According to r2SCAN+D3(BJ), a neutral Vac<sub>La</sub> center in rhombohedral lanthanum lead iodide (La<sub>2</sub>PbI<sub>2</sub>) (R-3m) (35 atoms/cell) has a total spin moment m<sub>s</sub> of the cell of 1 μB and a maximum atom-resolved spin moment of 0.129 μB.
At the PBEsol+D3(BJ) level, In substituting for Si in CsSiP2O7F (P21) (1 in 4) shows a total spin moment m<sub>s</sub> of the cell of 0.996 μB and a maximum atom-resolved spin moment of 0.139 μB.
According to DFT (r2SCAN), a Cu<sub>Al</sub> center (site 2 of 2) in grossite calcium dialuminate (1 out of 16) has a total spin moment m<sub>s</sub> of the cell of 2 μB and a maximum atom-resolved spin moment of 0.989 μB.
According to rVV10, a neutral Vac<sub>F</sub> center (site 1 of 4) in monoclinic Ge<sub>2</sub>OF<sub>4</sub> (Cc) (28 atoms/cell) has a total spin moment m<sub>s</sub> of the cell of 1 μB.
At the r2SCAN+rVV10 level, a neutral H<sub>i</sub> center in trigonal chromium triiodide (CrI<sub>3</sub>) (P-31m) (24 atoms/cell) shows a total spin moment m<sub>s</sub> of the cell of 19 μB and a maximum atom-resolved spin moment of 3.357 μB.
At the r2SCAN+D4 level, a Ga<sub>C</sub> center in monoclinic Sr<sub>2</sub>CN<sub>2</sub>ClBr (Cm) (25% Ga doping) shows a total spin moment m<sub>s</sub> of the cell of 1 μB and a maximum atom-resolved spin moment of 0.482 μB.
According to PBEsol+SOC, Ge substituting for O (2-fold site) in CuSiO3 (Pmma) (1 in 24) (remark: not the ground state; doubtful: the moment doesn't fit the electron count, so bands are partly filled on this k-mesh) has a total spin moment m<sub>s</sub> of the cell of 7.557 μB, a maximum atom-resolved spin moment of 0.619 μB and a largest absolute orbital contribution to an atom's magnetic moment of 0.058 μB.
At the DFT (LDA) level, a Ti<sub>Bi</sub> center in hexagonal Bi<sub>2</sub>Si<sub>3</sub>O<sub>9</sub> (P6<sub>3</sub>/m) (1 out of 4) shows a total spin moment m<sub>s</sub> of the cell of 1 μB and a maximum atom-resolved spin moment of 0.712 μB.